First-principles data

| Compound | Symmetry | Theory | Result |
|---|---|---|---|
| BaCa2MnSe4 | Cmcm | r2SCAN+rVV10 | electric field gradient V_zz at Ba 2.29 ×10²¹ V/m²; asymmetry parameter η of the Ba EFG tensor 0.80; Ba quadrupolar coupling constant C_Q (absolute value) 13.1 MHz; highest pure quadrupole resonance frequency of barium 7.21 MHz; electric field gradient V_zz at Ca 0.95 ×10²¹ V/m²; asymmetry parameter η of the Ca EFG tensor 0.32 |
| Na3Zn2PdO6 | C2/m | r²SCAN | electric field gradient V_zz at Zn 2.33 ×10²¹ V/m²; asymmetry parameter η of the Zn EFG tensor 0.01; Zn quadrupolar coupling constant C_Q (absolute value) 6.88 MHz; highest pure quadrupole resonance frequency of zinc 2.06 MHz |
| Hf3B2Bi | P63/mmc | r²SCAN | electric field gradient V_zz at B 0.10 ×10²¹ V/m²; asymmetry parameter η of the B EFG tensor 0.00; B quadrupolar coupling constant C_Q (absolute value) 0.101 MHz; highest pure quadrupole resonance frequency of boron 0.050 MHz; electric field gradient V_zz at Bi -66.5 ×10²¹ V/m²; asymmetry parameter η of the Bi EFG tensor 0.00 |
| Mg4Pt2AgAu | R-3m | r²SCAN | electric field gradient V_zz at Ag 0.23 ×10²¹ V/m²; asymmetry parameter η of the Ag EFG tensor 0.00 |
| La2Pd4InAs3 | P-4m2 | r²SCAN | electric field gradient V_zz at La -5.96 ×10²¹ V/m²; asymmetry parameter η of the La EFG tensor 0.63; La quadrupolar coupling constant C_Q (absolute value) 29.7 MHz; highest pure quadrupole resonance frequency of lanthanum 6.10 MHz; electric field gradient V_zz at In -14.3 ×10²¹ V/m²; asymmetry parameter η of the In EFG tensor 0.00 |
| C4H8ErNO8 | P21 | r2SCAN+rVV10 | electric field gradient V_zz at N 1.07 ×10²¹ V/m²; asymmetry parameter η of the N EFG tensor 0.23; N quadrupolar coupling constant C_Q (absolute value) 0.530 MHz; highest pure quadrupole resonance frequency of nitrogen 0.428 MHz |
| MgHfPd2Cu2Al2 | P-4m2 | r²SCAN | electric field gradient V_zz at Cu 1.10 ×10²¹ V/m²; asymmetry parameter η of the Cu EFG tensor 0.41; Cu quadrupolar coupling constant C_Q (absolute value) 5.87 MHz; highest pure quadrupole resonance frequency of copper 3.02 MHz |
| MnOSe | Pnma | r2SCAN+rVV10 | electric field gradient V_zz at Mn -1.31 ×10²¹ V/m²; asymmetry parameter η of the Mn EFG tensor 0.86; Mn quadrupolar coupling constant C_Q (absolute value) 10.5 MHz; highest pure quadrupole resonance frequency of manganese 2.83 MHz; electric field gradient V_zz at O -3.23 ×10²¹ V/m²; asymmetry parameter η of the O EFG tensor 0.16 |
| Sc5Mg2Rh2Cu | P4/mbm | r²SCAN | electric field gradient V_zz at Cu -0.44 ×10²¹ V/m²; asymmetry parameter η of the Cu EFG tensor 0.00; Cu quadrupolar coupling constant C_Q (absolute value) 2.34 MHz; highest pure quadrupole resonance frequency of copper 1.17 MHz |
| BaZn3 | P63/mmc | r²SCAN | electric field gradient V_zz at Ba 9.55 ×10²¹ V/m²; asymmetry parameter η of the Ba EFG tensor 0.00; Ba quadrupolar coupling constant C_Q (absolute value) 54.5 MHz; highest pure quadrupole resonance frequency of barium 27.2 MHz; electric field gradient V_zz at Zn -1.71 ×10²¹ V/m²; asymmetry parameter η of the Zn EFG tensor 0.44 |
| tetragonal Sr2NiWO6 | - | r2SCAN+U | electric field gradient V_zz at Sr -3.71 ×10²¹ V/m²; asymmetry parameter η of the Sr EFG tensor 0.00; Sr quadrupolar coupling constant C_Q (absolute value) 27.4 MHz; highest pure quadrupole resonance frequency of strontium 4.56 MHz; electric field gradient V_zz at Ni 0.60 ×10²¹ V/m²; asymmetry parameter η of the Ni EFG tensor 0.01 |
| PbNi(SeO3)2 | Pnma | r2SCAN+U | electric field gradient V_zz at Pb 7.50 ×10²¹ V/m²; asymmetry parameter η of the Pb EFG tensor 0.02; electric field gradient V_zz at Ni -2.13 ×10²¹ V/m²; asymmetry parameter η of the Ni EFG tensor 0.17; Ni quadrupolar coupling constant C_Q (absolute value) 8.35 MHz; highest pure quadrupole resonance frequency of nickel 4.20 MHz |
| Co2NiSb6 | P-31m | r²SCAN | electric field gradient V_zz at Co 1.31 ×10²¹ V/m²; asymmetry parameter η of the Co EFG tensor 0.00; Co quadrupolar coupling constant C_Q (absolute value) 13.3 MHz; highest pure quadrupole resonance frequency of cobalt 2.84 MHz; electric field gradient V_zz at Ni -2.42 ×10²¹ V/m²; asymmetry parameter η of the Ni EFG tensor 0.00 |
| K3AgMn2Cl8 | P-3m1 | r2SCAN+U+rVV10 | electric field gradient V_zz at Ag -2.24 ×10²¹ V/m²; asymmetry parameter η of the Ag EFG tensor 0.00; electric field gradient V_zz at Mn -4.00 ×10²¹ V/m²; asymmetry parameter η of the Mn EFG tensor 0.00; Mn quadrupolar coupling constant C_Q (absolute value) 31.9 MHz; highest pure quadrupole resonance frequency of manganese 9.57 MHz |
| CuSb2F8 | C2/m | r2SCAN+U+rVV10 | electric field gradient V_zz at Cu 21.2 ×10²¹ V/m²; asymmetry parameter η of the Cu EFG tensor 0.29; Cu quadrupolar coupling constant C_Q (absolute value) 113 MHz; highest pure quadrupole resonance frequency of copper 57.1 MHz; electric field gradient V_zz at Sb -27.3 ×10²¹ V/m²; asymmetry parameter η of the Sb EFG tensor 0.70 |
| L12 NbZn3 | - | r²SCAN | electric field gradient V_zz at Nb 0.00 ×10²¹ V/m²; electric field gradient V_zz at Zn 6.82 ×10²¹ V/m²; asymmetry parameter η of the Zn EFG tensor 0.00; Zn quadrupolar coupling constant C_Q (absolute value) 20.1 MHz; highest pure quadrupole resonance frequency of zinc 6.04 MHz |
| Sr2Rh3CuBi4 | P-4m2 | r2SCAN+rVV10 | electric field gradient V_zz at Sr -1.26 ×10²¹ V/m²; asymmetry parameter η of the Sr EFG tensor 0.64; Sr quadrupolar coupling constant C_Q (absolute value) 9.32 MHz; highest pure quadrupole resonance frequency of strontium 1.50 MHz; electric field gradient V_zz at Cu 0.51 ×10²¹ V/m²; asymmetry parameter η of the Cu EFG tensor 0.00 |
| BaFe2IrO6(O2) | C2/m | r2SCAN+U | electric field gradient V_zz at Ba -15.9 ×10²¹ V/m²; asymmetry parameter η of the Ba EFG tensor 0.11; Ba quadrupolar coupling constant C_Q (absolute value) 90.7 MHz; highest pure quadrupole resonance frequency of barium 45.5 MHz; electric field gradient V_zz at Fe -9.99 ×10²¹ V/m²; asymmetry parameter η of the Fe EFG tensor 0.74 |
| Sr2CaGeO | P4/mmm | r²SCAN | electric field gradient V_zz at Sr -6.97 ×10²¹ V/m²; asymmetry parameter η of the Sr EFG tensor 0.02; Sr quadrupolar coupling constant C_Q (absolute value) 51.4 MHz; highest pure quadrupole resonance frequency of strontium 8.57 MHz; electric field gradient V_zz at Ca -4.80 ×10²¹ V/m²; asymmetry parameter η of the Ca EFG tensor 0.00 |
| CrCo7 | P-6m2 | r²SCAN | electric field gradient V_zz at Cr -0.70 ×10²¹ V/m²; asymmetry parameter η of the Cr EFG tensor 0.00; Cr quadrupolar coupling constant C_Q (absolute value) 2.54 MHz; highest pure quadrupole resonance frequency of chromium 1.27 MHz |
| NbVW | Cmme | r²SCAN | electric field gradient V_zz at Nb -5.41 ×10²¹ V/m²; asymmetry parameter η of the Nb EFG tensor 0.93; Nb quadrupolar coupling constant C_Q (absolute value) 41.9 MHz; highest pure quadrupole resonance frequency of niobium 6.46 MHz; electric field gradient V_zz at V 0.41 ×10²¹ V/m²; asymmetry parameter η of the V EFG tensor 0.30 |
| CaAgW2O8 | P-1 | r²SCAN | electric field gradient V_zz at Ag 3.54 ×10²¹ V/m²; asymmetry parameter η of the Ag EFG tensor 0.45; electric field gradient V_zz at Ca 4.93 ×10²¹ V/m²; asymmetry parameter η of the Ca EFG tensor 0.23; Ca quadrupolar coupling constant C_Q (absolute value) 4.87 MHz; highest pure quadrupole resonance frequency of calcium 1.04 MHz |
| L-LiTa3O8 | - | r²SCAN | electric field gradient V_zz at Li -0.033 ×10²¹ V/m²; asymmetry parameter η of the Li EFG tensor 0.89; Li quadrupolar coupling constant C_Q (absolute value) 0.032 MHz; highest pure quadrupole resonance frequency of lithium 0.018 MHz |
| ZrMn4Al | F-43m | r²SCAN | electric field gradient V_zz at Zr -3.21 ×10²¹ V/m²; asymmetry parameter η of the Zr EFG tensor 0.00; Zr quadrupolar coupling constant C_Q (absolute value) 13.6 MHz; highest pure quadrupole resonance frequency of zirconium 4.09 MHz; electric field gradient V_zz at Mn -3.72 ×10²¹ V/m²; asymmetry parameter η of the Mn EFG tensor 0.76 |